{"compound": "P42/mnm SnO2 with [P_Sn] = 1.1×10²¹ cm⁻³ (4.17% of Sn sites)", "system": "periodically repeated neutral dopants, lattice constants fixed at the undoped r2SCAN values, no SOC", "method": "HSE06 on r2SCAN geometries", "remark": "this method missed its lab check", "Fermi level with the valence band maximum set to zero [eV]": 3.772, "upward shift of the absorption onset energy [eV]": 1.137, "optical effective mass of the conduction electrons [m0]": 0.375, "plasma energy E_p without background dielectric screening [eV]": 2.06}
{"compound": "gas-phase dissociative ionization e⁻ + Co(acac)2 → Co(acac) + acac⁺ (rearranged) + 2 e⁻", "system": "acac: acetylacetonato", "method": "ωB97M-V//ωB97X-D3(BJ)", "remark": "not checked against measurements", "thermodynamic threshold energy at 0 K [eV]": 12.83}
{"compound": "zinc-blende SiGe", "space_group": "F-43m", "system": "V_Si–P_Si center, an ordered alloy, charge 0, spin 1/2, about C1 symmetry, nucleus: Si with 4 Ge at 2.40 to 2.41 Å, 2.41 Å from the atom with the most spin", "method": "HSE", "remark": "the ground state is unsure", "spin density integrated over the atom's Voronoi cell [electrons]": 0.049, "integrated s spin density inside the atomic PAW sphere [electrons]": 0.002, "p contribution to the site's PAW-sphere spin magnetisation [electrons]": 0.012, "d-projected spin magnetization within the atom's PAW sphere [electrons]": 0.003}
{"compound": "non-crystalline InGaZnO4 formed by cooling at 270 kelvin per picosecond", "system": "In atom (bonded to 5 O; 3.02 Å from the defect) at an O vacancy (charge 0; the missing O was bonded to 2 In and 1 Ga; nearest metals Ga at 1.1 Å, In at 2.0 Å, In at 3.0 Å, Zn at 3.2 Å and In at 3.6 Å)", "method": "r²SCAN", "remark": "such values missed their lab check, which had only other elements; a learned potential made the glass; includes a lasting rearrangement of the glass", "C_Q(¹¹⁵In) [MHz]": 121, "EFG asymmetry parameter η": 0.50}
{"compound": "a-HfO2 (6.7 OH/nm²)", "system": "inhibitor layer of 1,2-ethanedithiol (bound by ethanedithiol + OH* → C2H5S2* + H2O), 1.19 nm² supercell", "method": "HSE06-D3(BJ)//r2SCAN+rVV10", "remark": "r2SCAN+rVV10 missed its lab check on layers' densities and losses; one patch of a glass that a learned potential made", "incremental reaction energy per molecule from 0 to 0.8 molecules per nm² [eV]": -0.46, "incremental reaction energy per molecule from 0.8 to 1.7 molecules per nm² [eV]": -0.49, "incremental reaction energy per molecule from 1.7 to 2.5 molecules per nm² [eV]": -0.90}
{"compound": "CCHC(C)CHC_ads on ruthenium (10-11)", "method": "rev-vdW-DF2", "remark": "this method missed its lab check", "ΔE_f [CH4(g)/H2(g) reference] [eV]": 5.16}
{"compound": "Ge(100) (2×1) reconstructed surface with every dimer atom capped by one H", "system": "SnCl4 adsorbed, 1.28 nm² supercell, gas pressure 10 Pa", "method": "transition-state theory on optB88-vdW//r2SCAN+rVV10", "remark": "not checked against measurements", "log10 of the equilibrium site occupancy (fraction of sites) by the intact molecule at 250 °C, neglecting reactions": -7.8}
{"compound": "cation-substituted wurtzite AlN with 12.5 Mg and 12.5 Zr atoms per 100 cation sites and the dopants filling whole columns normal to the basal plane", "system": "monodomain state, Al36Mg6Zr6N48 cell at its equilibrium lattice parameters", "method": "GGA-PBEsol", "remark": "not checked against measurements", "stress-form piezoelectric constant (e33) [C m⁻²]": 2.09, "stress-form piezoelectric constant (e31) [C m⁻²]": -0.75, "stress-form piezoelectric constant (e15) [C m⁻²]": -0.31, "e31,eff of a substrate-clamped thin film [C m⁻²]": -1.65}
{"compound": "the reaction 7 AlH3(N(CH3)3)(g) + TiBr4(g) → Al3Ti(s) + 4 AlH2Br(g) + 7 N(CH3)3(g) + 13/2 H2(g)", "method": "RPBE//rev-vdW-DF2", "remark": "this method missed its lab check, putting depositions too far uphill", "reaction energy (electronic) [eV]": 0.91, "Gibbs free energy of reaction at 200 °C and 1 bar partial pressure of each gas [eV]": -5.62, "Gibbs free energy of reaction at 300 °C and 1 bar partial pressure of each gas [eV]": -6.86, "Gibbs free energy of reaction at 400 °C and 1 bar partial pressure of each gas [eV]": -8.09}
{"compound": "HCHO adsorbed on the clean Mo(110) surface", "system": "molecular adsorption, coverage 0.89 nm⁻²", "method": "r2SCAN+rVV10", "remark": "this method missed its lab check", "adsorbate binding energy E_b (more negative = stronger binding) [eV]": -2.68}
{"compound": "amorphous phase of In-Ga-Zn-O with 10:1:1 cation stoichiometry", "system": "In atom (bonded to 6 O; to 5 O without the defect; 3.37 Å from the defect) at an O vacancy (charge +2; the missing O was bonded to 3 In; nearest metals In at 2.3 Å, In at 2.3 Å, In at 2.5 Å, In at 3.1 Å and In at 3.2 Å)", "method": "r²SCAN", "remark": "such values missed their lab check, which had only other elements; a learned potential made the glass", "C_Q(¹¹⁵In) [MHz]": 93, "EFG asymmetry parameter η": 0.15}
{"compound": "initially clean Pt(110) after adsorption of 6.9 Cl atoms per nm²", "system": "removal of one surface atom as PtCl(g), 0.87 nm² surface cell", "method": "RPBE//r2SCAN+rVV10", "remark": "not checked against measurements; an upper bound", "lowest-energy removal cost among the sites examined, any ligands taken off the surface [eV]": 3.66}
{"compound": "Ti(cyclo[CCHCHCHCHCH]) adsorbed on Si-terminated TiSi(210) (axes b < c < a)", "method": "RPBE//rev-vdW-DF2", "remark": "the same calculation in rev-vdW-DF2 missed its lab check", "formation energy, ΔE_form, using solid Ti, CH4 gas and H2 gas as references [eV]": 7.21}
{"compound": "gas-phase dissociative electron attachment e⁻ + Ru(Me-amd)(CO) → Ru(Me-amd)⁻ + CO", "system": "Me-amd: N,N'-dimethylacetamidinato", "method": "r2SCAN-D4//ωB97X-D3(BJ)", "remark": "not checked against measurements", "thermodynamic threshold energy at 0 K [eV]": 2.36}
{"compound": "SiHF(a) → SiF(a) + H(a) on the W(110) facet", "method": "optB88-vdW//rev-vdW-DF2", "remark": "the same calculation in rev-vdW-DF2 missed its lab check", "transition-state energy relative to the adsorbed reactant [eV]": 0.04}
{"compound": "aqueous species Ga(OH)2(H2O)–PH2", "system": "prior to attack on the bond marked by the dash", "method": "ωB97M-V/SMD//B3LYP-D4", "Wiberg bond order (WBO) of the gallium–phosphorus bond to the leaving group": 0.93, "intrinsic atomic orbital (IAO) charge on the Ga center [e]": 1.12, "IAO-derived partial atomic charge on the P being displaced [e]": -0.23, "highest occupied molecular orbital (HOMO) energy [eV]": -9.185, "LUMO energy level (E_LUMO, potentially a diffuse state) [eV]": 0.520}
{"compound": "Mo-substituted orthorhombic Pca2_1 HfO2 (Mo on 6.25% of cation sites) compensated by vacancies on 3.12% of cation sites", "system": "zero pressure, one Hf29Mo2O64 SQS", "method": "GGA-PBEsol", "ε_r^S (static, mean)": 24.5, "clamped static relative permittivity along a (long axis)": 22.4, "static relative permittivity ε_r along the b axis at constant strain": 25.3, "ε_33^S (static, polar axis c)": 25.6}
{"compound": "(3 3 10) symmetric tilt boundary with tilt axis [1-10] in C11b WSi2", "method": "LAK + Landauer transport", "remark": "the same calculation in r2SCAN missed its lab check on pure metals' clean boundaries; sensitive to the cell, as the crystal has few channels", "specific resistance (resistance × area) [fΩ m²]": 9.88, "mean electron reflectivity [%]": 59.1, "specific Landauer conductance (per unit area) [×10¹⁵ S/m²]": 0.05977}
{"compound": "Ge diffusion along the Σ7 (321)[-111] symmetric tilt grain boundary in fcc Au", "method": "GGA-PBEsol", "remark": "the same calculation in r2SCAN missed its lab check", "activation enthalpy of diffusion in the [-111] direction, including any defect formation enthalpy [eV]": 0.94, "activation enthalpy of diffusion in the [1-45] direction, including any defect formation enthalpy [eV]": 0.94}
{"compound": "tetragonal intermetallic CuAl2", "space_group": "I4/mcm", "system": "freestanding 2.26 nm thick membrane with (110) surface orientation, made, 21 atomic planes, both surfaces truncated at the Al plane 1.35 Å above the next Al plane", "method": "r²SCAN", "remark": "not checked against measurements", "per-atom excess energy E_exc vs. bulk (0 K, extra atoms vs. Al metal) [eV per atom]": 0.089, "E_excess/A_nominal at 0 K (surplus atoms vs. metallic Al) [J m-2]": 1.13}
{"compound": "diamond (C)", "system": "H_i–H_i center, charge 0, C3v symmetry, local vibrational mode: the 3rd highest of 3, a bend or wag of H across its bond to C, 2-fold degenerate", "method": "HSE06 at r2SCAN's lattice", "ω_harm [cm^-1]": 1894}
{"compound": "substitutional hydrogen on an oxygen site, H_O, in amorphous indium gallium zinc oxide (In:Ga:Zn = 3:1:1)", "system": "averaged over 4 sites with neighbourhood 2 In + 2 Zn", "method": "HSE", "remark": "a learned potential made the glass; not checked against measurements; leaves out levels buried in the valence band; some of its traps are shallow in r2SCAN, and may ionise in a larger cell", "E_d − E_C (filled KS defect level), q = -1 [eV]": -0.41}
{"compound": "zinc oxide ZnO", "system": "Pd_i", "method": "DD-RSH-CAM", "remark": "a lower state may be missing; less sure for a partly filled d or f shell; the host's gap may be too wide; this method missed its lab check", "(3+/2+) thermodynamic transition level above the valence band edge [eV]": 0.57, "(3+/2+) thermodynamic transition level below the conduction band edge [eV]": 3.37, "(2+/+) thermodynamic transition level above the valence band edge [eV]": 2.01, "(2+/+) thermodynamic transition level below the conduction band edge [eV]": 1.94, "(+/0) thermodynamic transition level above the valence band edge [eV]": 2.95, "(+/0) thermodynamic transition level below the conduction band edge [eV]": 1.00}
{"compound": "CH3CH2I(a) → CH2CH2I(a) + H(a) on the Ni(111) facet", "method": "rev-vdW-DF2", "remark": "this method missed its lab check; further bonds break past the saddle", "transition-state energy relative to the adsorbed reactant [eV]": 0.90, "transition-state energy relative to the gas-phase reactant [eV]": -0.20}